Simulation summary

Ga4NSb3 (P3m1) was studied in HSE06, where its electronic DOS in a window of about ±0.2 eV centered on the Fermi energy equals 0.114 states/eV per atom.

monoclinic Sn2Pb7Si (Cm, #8) (under 2 GPa pressure) was studied in PBEsol, where its electronic DOS in a window of about ±0.2 eV centered on the Fermi energy equals 0.193 states/eV per atom.

Within r2SCAN, orthorhombic Ni2Au2Sn3 (Amm2, #38) is found to have an electronic DOS in a window of about ±0.2 eV centered on the Fermi energy of 0.543 states/eV per atom.

PtCo2CuRuAl5 (Cm) was studied in EV93, where its electronic DOS in a window of about ±0.2 eV centered on the Fermi energy equals 0.598 states/eV per atom.

Within HSE03, Mo2Co5Ni (Amm2) is found to have an electronic DOS in a window of about ±0.2 eV centered on the Fermi energy of 0.537 states/eV per atom, a spin polarization P close to the Fermi level of 57.44 % and a maximum local spin moment of 1.474 Bohr magnetons.

Within HSE06, Mo3Al (Fm-3m) is found to have an electronic DOS in a window of about ±0.2 eV centered on the Fermi energy of 0.603 states/eV per atom and an average band velocity magnitude at E_F of 5.908 10⁵ m/s.

rhombohedral Hf2Cr3Fe (R-3m, #166) was studied in PBEsol, where its electronic DOS in a window of about ±0.2 eV centered on the Fermi energy equals 0.977 states/eV per atom, its spin polarization P close to the Fermi level equals 3.50 % and its maximum local spin moment equals 0.388 Bohr magnetons.

Cr3C2 (Cmcm) was studied in mTASK, where its electronic DOS in a window of about ±0.2 eV centered on the Fermi energy equals 0.650 states/eV per atom.